When 3C-GeC is calculated with WC, the relative energy E_rel (reference: Cm structure) is -388.5 meV atom⁻¹.

We ran GFN1-xTB (tight binding) on 2H-Si₀.₅Ge₀.₅ and found that its relative energy E_rel (reference: Cm structure) is 26.58 meV atom⁻¹.

We ran r²SCAN+D4 on trigonal ordered Mg₀.₅Zn₀.₅O (P3m1) (remark: doubtful: it includes the strain energy of another functional's geometry) and found that its relative energy E_rel (reference: Cm structure) is 0.86 meV atom⁻¹.

We ran Tersoff (force field) on 6H-SiC (P6₃mc) (P63mc symmetry prior to optimization) and found that its relative energy E_rel (reference: Cm structure) is -469.1 meV atom⁻¹.

When tetragonal Pb₂ZrHfO₆ (P4mm) is calculated with DFT-r2SCAN (remark: doubtful: it includes the strain energy of another functional's geometry), the relative energy E_rel (reference: Cm structure) is 10.79 meV atom⁻¹.